Within GGA-PBEsol, the La(In) defect in InAs (uncharged) (remark: from a small supercell, whose images affect the defect strongly; the host's gap nearly or wholly closes in this functional) is found to have a stretching force constant between La and As (the 4 nearest As) of 5.6 eV/Å².